{"compound": "Sn2Si5Ge7", "space_group": "Imm2", "system": "neutral Si-on-Sn antisite, 28-atom cell, from the pure elements", "method": "DFT-LDA", "remark": "doubtful: it includes the strain energy of another functional's geometry", "energy of formation [eV]": 0.09}
{"compound": "SnSi3C4", "space_group": "P3m1, No. 156", "system": "neutral silicon vacancy (site 2 of 3), -1.5% biaxial strain in the (0001) plane of the ordered structure, 32-atom supercell, referenced to the pure elements", "method": "PET-OMat-S+D3(BJ) (machine-learned potential)", "energy of formation [eV]": 7.25}